low-density amorphous InGaZnO4 (5.24 g/cm³), 10 O atoms (those within 4 Å of the defect) at an O vacancy (charge 0; the missing O was bonded to 1 In, 1 Ga and 1 Zn; nearest metals Zn at 1.6 Å, Ga at 1.8 Å, In at 2.5 Å, Zn at 2.6 Å and In at 3.1 Å)
functional: r2SCAN
remark: not checked against measurements; a learned potential made the glass
initial-state ⟨EB(defect) − EB(no defect)⟩ for the O 1s level of the same atoms: -0.20 eV